According to DFT-HSE06, Y on C's site in 3C-SiC (space group F-43m) has a nearest-neighbour distance d_NN of Y (neighbour: Si), charge +4 of 2.47 Å, a displacement of Y from the lattice site in charge state +4 of 1.02 Å, a nearest-neighbour distance d_NN of Y (neighbour: Si), charge +3 of 2.45 Å, a displacement of Y from the lattice site in charge state +3 of 1.04 Å, a nearest-neighbour distance d_NN of Y (neighbour: Si), charge +2 of 2.46 Å and a displacement of Y from the lattice site in charge state +2 of 0.97 Å.